Computed values

r2SCAN+rVV10 run on diamond(100)-(2×1), with one H on each dimer atom, after replacing 7.9 H per nm² by Br, reaction H(surface) + HBr(g) → Br(surface) + H2(g), A = 1.01 nm² per surface cell (remark: this method missed its lab check on metals) finished: mean differential reaction energy over the range from zero to this coverage = 0.78 eV, average reaction energy from 4.0 per nm² to this coverage = 1.01 eV
r2SCAN+rVV10 run on rearranged form of fluorinated hexagonal La2O3(0001), with F, after adsorbing 3.3 HF per nm², reaction HF(g) → HF(surface, split or whole), 1.20 nm² cell (remark: not checked against measurements; a rebuilt layer, which a real surface needn't reach) finished: mean differential reaction energy over the range from zero to this coverage = -1.63 eV, average reaction energy from 1.7 per nm² to this coverage = -1.87 eV
HSE06//r2SCAN+rVV10 run on initially bare amorphous Al2O3 surface after substitution of 2 Br for each of 0.9 O atoms per nm², reaction O(surface) + Br2(g) → 2 Br(surface) + 1/2 O2(g), A = 1.11 nm² per surface cell (remark: not checked against measurements; a rebuilt layer, which a real surface needn't reach; one patch of a glass that a learned potential made) finished: mean differential reaction energy over the range from zero to this coverage = -0.35 eV
rev-vdW-DF2//r2SCAN+rVV10 run on clean Rh(111) surface after uptake of 5.4 F atoms/nm², reaction HF(g) → F(surface) + 1/2 H2(g), A = 0.75 nm² per surface cell (remark: r2SCAN+rVV10 missed its lab check; r2SCAN+rVV10's magnetism here may be an artefact) finished: mean differential reaction energy over the range from zero to this coverage = 0.18 eV
r2SCAN+rVV10 run on clean Ag(111) surface after uptake of 6.9 O atoms/nm², reaction 1/2 O2(g) → O(surface), A = 0.86 nm² per surface cell (remark: this method missed its lab check; a rebuilt layer, which a real surface needn't reach) finished: mean differential reaction energy over the range from zero to this coverage = -0.59 eV, average reaction energy from 4.6 per nm² to this coverage = -0.60 eV
r2SCAN+rVV10 run on bare GaAs(110) following oxygen adsorption, 17.7 × 10¹⁴ cm⁻² O added, reaction O(g) → O(surface), A = 1.35 nm² per surface cell (remark: this method missed its lab check on metals; a rebuilt layer, which a real surface needn't reach) finished: mean differential reaction energy over the range from zero to this coverage = -5.32 eV
r2SCAN+rVV10 run on clean Nb(110) surface after uptake of 26.1 H atoms/nm², reaction H(g) → H(surface), A = 0.92 nm² per surface cell (remark: this method missed its lab check) finished: mean differential reaction energy over the range from zero to this coverage = -3.15 eV
r2SCAN+rVV10 run on 4H-SiC(000-1), with one H on each top C atom, after adsorbing 12.2 H per nm², reaction 1/2 H2(g) → H(surface), 0.98 nm² cell (remark: this method missed its lab check on metals; a rebuilt layer, which a real surface needn't reach; on the hexagonally stacked one of this polytype's two terraces) finished: mean differential reaction energy over the range from zero to this coverage = 0.08 eV, average reaction energy from 8.1 per nm² to this coverage = -0.03 eV
r2SCAN+rVV10 run on initially bare CoSi2(111), ending in a Si-Co-Si trilayer, after adsorbing 24.6 O per nm², reaction O(g) → O(surface), 1.10 nm² cell (remark: not checked against measurements; a rebuilt layer, which a real surface needn't reach; the slab may be too thin) finished: mean differential reaction energy over the range from zero to this coverage = -7.02 eV
RPBE//r2SCAN+rVV10 run on pristine anatase TiO2(001) after O-to-S substitution at 3.1 sites per nm², reaction O(surface) + H2S(g) → S(surface) + H2O(g), A = 1.28 nm² per surface cell (remark: not checked against measurements; the starting surface has a lower form) finished: average reaction energy from 1.6 per nm² to this coverage = -0.17 eV
rev-vdW-DF2//r2SCAN+rVV10 run on (010)-oriented α-MoO3 with 5.4 HF/nm² adsorbed on a previously adsorbate-free surface, reaction HF(g) → HF(surface, split or whole), A = 1.29 nm² per surface cell (remark: not checked against measurements; a rebuilt layer, which a real surface needn't reach; the slab may be too thin) finished: mean differential reaction energy over the range from zero to this coverage = -0.49 eV, average reaction energy from 3.1 per nm² to this coverage = -0.66 eV
RPBE//r2SCAN+rVV10 run on rearranged fluorinated (10-10)-oriented wurtzite ZnO surface with F, after adsorption of 3.0 × 10¹⁴ HF molecules/cm², reaction HF(g) → HF(surface, split or whole), A = 1.34 nm² per surface cell (remark: not checked against measurements; a rebuilt layer, which a real surface needn't reach) finished: mean differential reaction energy over the range from zero to this coverage = 0.06 eV, average reaction energy from 1.5 per nm² to this coverage = 0.36 eV